DFT results

When a sheet of MoSeTe in P-3m1 (3 layers) is calculated with HSE06@PBE, the calculated smallest direct gap is 1.802 eV.
When hexagonal tantalum disilicide is calculated with SevenNet-0 (machine-learned potential), the energy of formation is -0.48 eV per atom. Experiment gives TaSi2 (P6422) a formation enthalpy of -28.466 kcal/mol (298 K).
We ran DFT-PBEsol on the (110) facet of cubic vanadium manganese silicide VMn₂Si in Fm3̄m (5.9 Å film) (remark: doubtful) and found that its density of states within about 0.2 eV of the Fermi level is 0.894 states/eV per atom, its spin polarisation near the Fermi level is -35.22 % and its largest spin moment on one atom is 1.705 μB.
We ran PBEsol+U on In_Mg in cubic ordered Mg₀.₇₅Zn₀.₂₅S in Pm3̄m (16.7% In) and found that its calculated gap between filled and empty levels is 0.000 eV.